Simulation summary

DFT (r2SCAN) predicts that Ni hopping between interstitial positions in tetragonal GaInAs₂ (P4̄m2, No. 115) (ordered zinc-blende, charge state 0) has an energy barrier for three-dimensional migration of 0.53 eV.